r²SCAN+U run on (011)-oriented Pb2Mn2CrO9 surface in P-1, #2 finished: specific surface energy = 0.73 J/m²
r²SCAN run on V3Co in Pm-3n, (211) surface, no spin finished: specific surface energy = 3.26 J/m²
r²SCAN run on (100)-oriented RbPt4Sn12 surface in Im-3, #204 finished: specific surface energy = 0.68 J/m²
r²SCAN run on (100)-oriented BaRh2Ga3 surface in Cmcm, #63 finished: specific surface energy = 0.93 J/m²